Calculated properties

| Formula | Symmetry | Case | measured | Theory | Calculated band-gap energy [eV] |
|---|---|---|---|---|---|
| CdAl2GeO6 | P-3m1 | lattice fixed to that of ZnAl2GeO6 | - | r2SCAN+D3(BJ) | 0.00 |
| cubic CdSe | F-43m | +1.5% uniaxial strain parallel to [111] | unstrained CdSe (sphalerite, F-43m): band gap 1.7 eV (300 K, direct) | GLLB-SC | 1.31 |
| Zn2OCl2 | Fddd | ε = +1.5% along [001], all other strain components zero | - | hybrid DFT (HSE06) | 3.86 |
| TeOBr4 | I4/m | lattice fixed to that of WOBr4 | - | B3PW91 | 1.31 |